Simulation summary

Co2Cu (P-3m1), (10-10) surface, 4.3 Å film | PBEsol | net spin moment: 1.17 μB per atom